Simulation summary

With r2SCAN+rVV10 with HSE06 band edges, we obtain for Sn_Si in Cd₂SnSiAs₄ (I4̄) (in the growth that favours it most) a formation energy with Fermi level at valence band top (charge 0) of 0.14 eV.

Calculations on the bismuth tin selenide Bi₂Sn₃Se₆ (R3̄m) with hybrid DFT (HSE06) yield a calculated layer band gap of 0.47 eV.

With DFT (r2SCAN), we obtain for the (10-11) surface of BaPtAsO6 (P312) (ending in O over O and Pt and, on the other side, ending in 2 O over As) a mean surface energy of 0.74 J/m² and a mean tensile surface stress averaged over directions of 0.2 N/m.

Calculations on Se on P's site in Ca5P8 (C2/m) (site 4i at 0.28 0 0.74) with hybrid DFT (HSE06) (remark: further charges may be stable) yield a transition level above valence band (+1/-1) of 1.43 eV and a transition level below conduction band (+1/-1) of 0.45 eV.

With PBE0, we obtain for the Y_Al–V_Al center in sapphire (Al₂O₃) (remark: Y_Al–v_Al(+2) can rearrange into a lower defect; the host may rearrange around Y_Al–v_Al(+2); Y_Al–v_Al(+1) can rearrange into a lower defect; the host may rearrange around Y_Al–v_Al(+1); Y_Al–v_Al can rearrange into a lower defect) a transition level above valence band (+2/+1) of 1.12 eV.

Calculations on CrVO4-type VPO₄(001) (terminated by a half layer of V over O, from the bulk band edges) with r2SCAN+U yield an ionization potential of 5.22 eV.

Calculations on Vac_V in K₃VO₃S (P2₁/m) with r2SCAN with HSE06 band edges (remark: further charges may be stable) yield an emission width at 300 K (hole capture at charge 0) of 0.62 eV.

With r2SCAN with HSE06 band edges, we obtain for V_Si in pectolite (NaCa₂Si₃O₈(OH)) (site 2i at 0.15 0.55 0.78, in the growth that favours it most) a formation energy with Fermi level at valence band top (charge +2) of 2.36 eV, a formation energy with Fermi level at valence band top (charge +1) of 3.62 eV, a formation energy with Fermi level at valence band top (charge 0) of 5.46 eV, a formation energy with Fermi level at valence band top (charge -1) of 7.96 eV, a formation energy with Fermi level at valence band top (charge -2) of 11.00 eV and a formation energy with Fermi level at valence band top (charge -3) of 15.36 eV.

With r2SCAN+rVV10, we obtain for intermetallic Ba₂NiCu₂ (R3̄m) an exfoliation energy of 46.2 meV/Å², an exfoliation energy of 140 meV/atom, a layer states at Fermi level of 0.76 per eV per atom, a layer work function of 2.76 eV and a layer net moment of 0.42 μB per formula unit.

With r2SCAN with HSE06 band edges, we obtain for N_O in Sn(SeO₃)₂ (P2₁/c) (site 4e at 0.35 0.65 0.58) an emission width at 300 K (electron capture at charge 0) of 0.67 eV.

With r2SCAN+rVV10 with HSE06 band edges, we obtain for Co_Zn in mercury zinc telluride HgZnTe₂ (P4̄m2) (in the growth that favours it most) a formation energy with Fermi level in mid gap of 0.32 eV.

Calculations on Ba6Pd2Au (C2/m) with r2SCAN+rVV10 yield a net magnetic moment of 0.07 μB per atom.